{"compound": "RuZnSn", "space_group": "Fdd2", "method": "DFT-r2SCAN", "formation energy [eV/atom]": -0.11}
{"compound": "ZrSnO₃", "space_group": "No. 148", "method": "DFT-HSE06", "formation energy [eV/atom]": -2.55}
{"compound": "Sc₂InS₄", "space_group": "No. 12", "method": "DFT-r2SCAN", "formation energy [eV/atom]": -1.72}
{"compound": "Zn₂CoGa₃O₈", "space_group": "No. 166", "method": "DFT-r2SCAN", "formation energy [eV/atom]": -1.88}
{"compound": "LiCuAs", "space_group": "No. 216", "method": "DFT-PBEsol", "formation energy [eV/atom]": -0.32}
{"compound": "Tl₂Sr₂Pb₂Mg₃Ge₄Se₁₆", "space_group": "No. 122", "method": "DFT-HSE06", "formation energy [eV/atom]": -0.88}
{"compound": "Bi2ZnTiO6", "space_group": "R3", "method": "DFT-HSE06", "formation energy [eV/atom]": -1.80}
{"compound": "Na₂Sn₂S₃", "space_group": "No. 199", "method": "r2SCAN+rVV10", "formation energy [eV/atom]": -0.85}
{"compound": "In2Ta4MoSe10", "space_group": "P-3m1", "method": "rev-vdW-DF2", "formation energy [eV/atom]": -0.66}
{"compound": "BSb₃N", "space_group": "No. 150", "method": "DFT-r2SCAN", "formation energy [eV/atom]": -0.52}
{"compound": "TbMoN₃", "space_group": "No. 80", "method": "DFT-r2SCAN", "formation energy [eV/atom]": -1.09}
{"compound": "ScRu₂Ge", "space_group": "No. 225", "method": "DFT-r2SCAN", "formation energy [eV/atom]": -0.56}
{"compound": "La₂MoO₆", "space_group": "No. 142", "method": "DFT-HSE06", "formation energy [eV/atom]": -3.00}
{"compound": "NaLi₂In₃Se₃S₃", "space_group": "No. 157", "method": "DFT-r2SCAN", "formation energy [eV/atom]": -1.01}
{"compound": "Tm₂Au₂In", "space_group": "No. 136", "method": "DFT-PBEsol", "formation energy [eV/atom]": -0.86}
{"compound": "Sc₅GaGe₂", "space_group": "No. 63", "method": "DFT-r2SCAN", "formation energy [eV/atom]": -0.82}
{"compound": "TmZr₂Pt₂AgSn₃", "space_group": "No. 156", "method": "r2SCAN+rVV10", "formation energy [eV/atom]": -0.94}
{"compound": "Mg₃Ti₄N₇", "space_group": "No. 12", "method": "DFT-r2SCAN", "formation energy [eV/atom]": -1.62}
{"compound": "TlCuZnI₄", "space_group": "No. 23", "method": "DFT-r2SCAN", "formation energy [eV/atom]": -0.57}
{"compound": "Li2Al", "space_group": "Immm", "method": "DFT-r2SCAN", "formation energy [eV/atom]": -0.11}
{"compound": "X2-lutetium orthosilicate", "space_group": "No. 15", "method": "DFT-r2SCAN", "formation energy [eV/atom]": -3.62}
{"compound": "Li₆La₅Se₈", "space_group": "No. 166", "method": "r2SCAN+rVV10", "formation energy [eV/atom]": -1.85}
{"compound": "MgPdO₃", "space_group": "No. 148", "method": "r2SCAN+rVV10", "formation energy [eV/atom]": -1.55}
{"compound": "KHf₂Zr₄As₃Te₆", "space_group": "No. 12", "method": "DFT-r2SCAN", "formation energy [eV/atom]": -1.21}